{"formula": "Sc3Ni7B2", "sg": "P6_3/mmc", "case": "(0001) surface, spin polarisation off", "xc": "r²SCAN", "γ_surf [J/m²]": 2.16}
{"formula": "MnFe3N4", "sg": "P-4m2", "case": "(203) surface", "xc": "r²SCAN", "γ_surf [J/m²]": 1.47}
{"formula": "LaAl3Te6", "sg": "P4/ncc", "case": "(201) surface", "xc": "r2SCAN+rVV10", "remark": "perhaps lowered by a distortion", "γ_surf [J/m²]": 0.42}
{"formula": "Ba2GaHfO5F", "sg": "I4mm", "case": "(100) surface", "xc": "r²SCAN", "γ_surf [J/m²]": 1.27}
{"formula": "Cu3Se2S", "sg": "Cmcm", "case": "(130) surface", "xc": "r²SCAN", "γ_surf [J/m²]": 0.43}
{"formula": "Y2Ge2O7", "sg": "C2/m", "case": "(20-1) surface", "xc": "r²SCAN", "γ_surf [J/m²]": 1.08}
{"formula": "ScMnCo", "sg": "Imma", "case": "(001) surface", "xc": "r²SCAN", "γ_surf [J/m²]": 1.89}
{"formula": "TiWMn2Fe2Si2", "sg": "I-42d", "case": "(102) surface, no spin", "xc": "r²SCAN", "γ_surf [J/m²]": 3.04}